Computed values

With a symmetry test for piezoelectricity, we obtain for InCrTeO6 in #163 a largest squared coupling factor of the longitudinal thickness mode of 0.0 %, a maximum longitudinal piezoelectric strain coefficient of 0.0 pC/N, a magnitude of the longitudinal piezoelectric coefficient d_33 along c of 0.0 pC/N, a maximum longitudinal piezoelectric constant e_33 of 0.00 C m⁻², a largest transverse piezoelectric stress coefficient e31,f of a film clamped in plane of 0.00 C m⁻² and a piezoelectric voltage coefficient g_33 along the direction of its maximum of 0.0 mV m/N.
Calculations on CaSi7N10 in #7 with r2SCAN+rVV10 yield an elastic shear modulus of 96 GPa and an elastic modulus (E) of 241 GPa.
Calculations on tristrontium tungstate in #225 with MPB, on r2SCAN with the gap of HSE06 yield a min. pitch of two adjacent waveguides operating at 450 nm of 790 nm.
Calculations on Zr3FeCo8 in #160 with r2SCAN meta-GGA yield a V/N of 13 Å^3/atom.
With HSE06 hybrid DFT, we obtain for SrAl2As2O7 in #155 a high-frequency dielectric constant of 2.83, a frequency of the softest optical mode at the Brillouin-zone center of 55 1/cm and a highest phonon frequency at Γ with the non-analytical term correction of 1085 1/cm.
With r2SCAN, with independent particles, we obtain for MnFe2Sn3 in #65 an Im(ñ) of the film at 365 nm of 2.02 and a 365 nm refractive index (RI) of the film of 2.42.
Calculations on BeCdSi2P4 in #82 with r2SCAN meta-GGA yield an elastic shear modulus of 56 GPa and an elastic modulus (E) of 139 GPa.
With r2SCAN+U, we obtain for CaCoZr(PO4)3 in R3c a ρ of 3.26 g cm⁻³ and a ΔE vs. competing phases of 38 meV per atom.